Computed values

- W3N [P6322], on the lattice of Ti3N: r²SCAN average nearest-neighbor distance 2.121 Å, average of the 2 shortest interatomic distances from the W site 2.121 Å
- TiP<sub>4</sub> [C2/m, #12]: PBEsol DOS within ~0.2 eV of E<sub>F</sub> 0.450 states/eV per atom, arithmetic mean of the Voigt and Reuss shear moduli 71.14 GPa, E<sub>Hill</sub> 176.4 GPa, free-carrier plasma energy averaged over all directions 3.784 eV, direction-averaged ρλ 16.85 10⁻¹⁶ Ω m², Poisson's ratio (Voigt–Reuss–Hill average) 0.239
- TaV<sub>2</sub>MoS<sub>6</sub> [R3, #146], at 5 GPa: PBEsol lowest zone-center optical phonon frequency (negative if imaginary) 106.4 cm-1
- KNaLiVS<sub>4</sub> [I-4, #82]: PBEsol+DMFT largest paramagnetic-state d-shell local moment at long times 0.075 μB, maximum equal-time d-shell moment 1.685 μB
- SiTeH<sub>2</sub> [Cm, #8]: SCAN+rVV10 (remark: doubtful: it relaxed to a cell whose proportions differ from the given one's by over 8%) theoretical energy band gap 1.9 eV
- rhombohedral ferric fluoride [R-3c, #167]: HSE06 (remark: not the ground state) theoretical density 3.471 g cm⁻³, average nearest-neighbor distance 1.936 Å, lattice constant a 5.283 Å, lattice constant c 13.40 Å, average distance between Fe and its 6 nearest neighbours 1.936 Å; vs measured: density = 3.52 g/cm³ (293 K), a = 5.205, c = 13.321 Å (VF3 type)
- In2Al2PSb3 [Pmm2]: HSE06 mean atomic volume 29 Å³/atom
- CaCdNH [P63mc]: r²SCAN theoretical density 4.642 g cm⁻³, average nearest-neighbor distance 2.095 Å, lattice constant a 3.562 Å, lattice constant c 10.90 Å, average of the 3 shortest interatomic distances from the N site 2.339 Å
- cupric selenite [P-1, #2], at 8 GPa: HSE03 (remark: not the ground state) theoretical energy band gap 2.6 eV; vs measured: CuSeO3 (phase not stated) at ambient pressure: band gap = 3.9 eV
- LuSc<sub>3</sub>S<sub>4</sub>F<sub>4</sub> [I4mm, #107], +2.25% biaxial strain in the (110) plane: r²SCAN (remark: without LO-TO splitting) ω<sub>max</sub>(Γ) 420 cm-1
- Ru<sub>3</sub>Zn [P-6m2, #187], +1% biaxial strain in the (10-10) plane: r²SCAN DOS within ~0.2 eV of E<sub>F</sub> 0.567 states/eV per atom, average band velocity magnitude at E<sub>F</sub> 5.155 10⁵ m/s, strain energy 4.330 meV/atom, average in-plane stress (tensile positive) 4.970 GPa
- TlCoCl3 [P63/mmc], -2.4% biaxial strain in the (10-10) plane: PBEsol DOS within ~0.2 eV of E<sub>F</sub> 0.970 states/eV per atom, spin polarization near the Fermi level -77.85 %, highest spin moment of any atom 2.386 μB, strain energy 4.782 meV/atom, average in-plane stress (tensile positive) -1.366 GPa
- Na3As-type trisodium phosphide: TM theoretical energy band gap 0.6 eV
- diruthenium trioxide [R-3c, #167]: GFN1-xTB (tight binding) mean atomic volume 11 Å³/atom
- Si5Ge [P21]: r²SCAN static ε<sub>r</sub> 20
- Sc<sub>3</sub>Ni<sub>2</sub>Cd [P4/mmm, #123]: BLYP formation enthalpy -0.5 eV atom⁻¹
- zirconium orthogermanate [I-4m2, #119]: LDA (remark: doubtful) harmonic average of the effective mass of holes over crystal directions 5.160 m0
- Mg<sub>2</sub>Pd<sub>3</sub>Sn [P-3m1, #164]: PBEsol DOS within ~0.2 eV of E<sub>F</sub> 0.349 states/eV per atom, arithmetic mean of the Voigt and Reuss shear moduli 36.43 GPa, E<sub>Hill</sub> 99.32 GPa, stiffness matrix element C11 194.0 GPa, stiffness matrix element C12 91.84 GPa, stiffness matrix element C13 74.54 GPa
- Zr3Hf3Ge2Si [P-62m]: PBEsol mean atomic volume 19 Å³/atom
- CsRbLi<sub>2</sub>I<sub>4</sub> [Imm2, #44]: r²SCAN average electron effective mass 0.36 m0
- Ga<sub>7</sub>N<sub>2</sub>P<sub>2</sub>As<sub>3</sub> [R3m, #160]: SCAN+rVV10 mean atomic volume 19 Å³/atom
- fluorite-type tin(IV) oxide: HSE06+BSE index of refraction n at a wavelength of 589 nm accounting for electron-hole attraction 2.358; vs measured: SnO2 (rutile, P42/mnm): refractive index = 2.006
- HfMo<sub>3</sub>Se<sub>2</sub>Te<sub>6</sub> [P3m1, #156]: rVV10 theoretical energy band gap 0.0 eV
- LiBiOSe [P4/nmm, #129]: r²SCAN+D3(BJ) theoretical energy band gap 1.6 eV
- LaRhAl4Si2 [P4/mmm]: PBEsol mean atomic volume 18 Å³/atom
- B<sub>2</sub>Cl<sub>3</sub>I<sub>3</sub> [Pm, #6]: MGGAC average electron effective mass 2.78 m0
- MgZn3Se3Te [P3m1]: r²SCAN lattice constant a 4.134 Å, lattice constant c 13.56 Å, theoretical density 4.841 g cm⁻³, average nearest-neighbor distance 2.497 Å
- PbHgSeTe [P3m1], on the lattice of CdHgSeTe: r²SCAN (remark: doubtful: a control may not isolate what it is meant to, or may not be quite as described; without LO-TO splitting) ω<sub>max</sub>(Γ) 174 cm-1
- CrAu<sub>5</sub> [Cmmm, #65], -1.5% biaxial strain in the (001) plane: MACE-MPA-0 (machine-learned potential) max. Γ phonon freq. (computed cell) 175.1 cm-1, strain energy 2.629 meV/atom, average in-plane stress (tensile positive) -1.645 GPa
- CsSc<sub>2</sub>F<sub>7</sub> [Cmmm, #65]: optB88-vdW theoretical energy band gap 5.5 eV
- CuAu-ordered CuAlSe2 [P-4m2]: r²SCAN bulk modulus 73 GPa; vs measured: CuAlSe2 (chalcopyrite, I-42d): bulk modulus = 84 GPa
- Sc<sub>5</sub>InGaN<sub>7</sub> [R3m, #160]: PBEsol (remark: without LO-TO splitting) ω<sub>max</sub>(Γ) 648 cm-1